- cubic Cu (Fm-3m, cubic), substitutional Ni-S pair (both on Cu sites), 108 atoms in the defect-free supercell: r2SCAN Ni–S interatomic distance (most energetically favourable geometry identified) 2.21 Å